First-principles data

RbCsIn2Se4 (P-6m2) by PET-OMAD-S (machine-learned potential) → enthalpy of formation -0.8 eV per atom
Ag2BeGeTe4 (I-42m) by rVV10 (remark: doubtful: it includes the strain energy of another functional's geometry) → enthalpy of formation 0.0 eV per atom
Ba2AgGa intermetallic (R3m) by SevenNet-l3i5 (machine-learned potential) → enthalpy of formation -0.3 eV per atom
V2Ru3Ir3 intermetallic (P-6m2) by DFT (LDA) (remark: doubtful: it includes the strain energy of another functional's geometry) → enthalpy of formation -0.3 eV per atom